DFT results

At the r2SCAN level, trigonal W2TiCr2N5 in P3m1 (ordering with P3m1 symmetry, 5% of pairs unlike) (remark: doubtful: it includes the strain energy of another functional's geometry) shows a configurational energy relative to the ordered P3m1 structure containing 10% unlike pairs of -14.03 meV/atom.